Computed values

Within r2SCAN, interstitial H (charge 0; as H on metal; nearest metals Zn at 1.7 Å, Zn at 1.9 Å, In at 2.7 Å, Ga at 2.9 Å and Ga at 3.1 Å) in a-InGaZnO4 obtained at a quenching rate of 270 K ps⁻¹ (remark: not checked against measurements; a learned potential made the glass; the structure isn't a minimum in HSE06; this form is never the stable one in HSE06) is found to have a square root of the second central moment of the full EPR spectrum due to In, Ga and H hyperfine interactions of 13.5 mT, a second-moment width √M2 of the full In, Ga and H ESR hyperfine envelope omitting the nucleus with the largest share of M2 of 7.3 mT and an effective fraction of the ~170-atom cell over which the spin is delocalised (participation ratio) of 0.066.